{"formula": "monoclinic HfO₂", "sg": "P2₁/c", "case": "lutetium–indium complex (LuHf–InHf), μ_tot(q = 0) = 0 μB, μ_tot(q = -1) = 1 μB", "xc": "r2SCAN", "remark": "one charge is never the lowest (negative U); one vibration describes it poorly; such values missed their lab check", "effective vibrational energy ħΩ of the charge 0 state along the 0/-1 configuration coordinate [meV]": 67, "Huang–Rhys factor on the q = -1 potential energy surface, starting from the q = 0 structure": 130, "effective vibrational energy ħΩ of the charge -1 state along the 0/-1 configuration coordinate [meV]": 28}